With HSE06, we obtain for an O vacancy near the interface of monoclinic-phase HfO₂(001) on an amorphous SiO₂ layer (depth 0.7 Å into m-HfO₂ measured from interface 1, 2 Hf neighbours) (remark: one site in one model; shallow levels aren't counted) an equilibrium defect charge state for EF at the monoclinic HfO₂ VBM of 2 e and a thermodynamically stable charge q with EF at EC of monoclinic HfO₂ of 0.00 e.